Simulation summary

crystal & space group & theory & N(E$_F$) [per eV per atom] \\
\hline
monoclinic Mn$_2$Pd$_3$Au$_4$ & C2/m & r²SCAN & 0.30 \\
orthorhombic Ba$_2$Pt$_2$Cu & Immm & r²SCAN & 0.33 \\
monoclinic Ba$_2$BSe$_4$ & P2$_1$/m & r2SCAN+rVV10 & 0.087 \\
La2Au7Zn12 & P-3 & r²SCAN & 0.40 \\
orthorhombic La$_4$Ni$_3$Sn$_8$ & Pmm2 & r²SCAN & 0.45 \\
hexagonal Zr$_3$AsP$_2$ & P6$_3$/mmc & r²SCAN & 0.48 \\
tetragonal YNi$_9$Cu$_2$ & P4/mbm & r²SCAN & 0.56 \\
tetragonal Sc$_5$GeBi$_4$ & I4/m & r2SCAN+rVV10 & 0.22 \\
rhombohedral Mg$_2$Pd$_3$P & R$\bar{3}$m & r²SCAN & 0.50 \\
rhombohedral Sc$_3$Ni$_8$Pt & R3m & r²SCAN & 0.69 \\
orthorhombic Mg$_5$NiPd$_6$ & Immm & r²SCAN & 0.41 \\
monoclinic Ca$_4$Rh$_3$ & C2/c & r²SCAN & 0.66 \\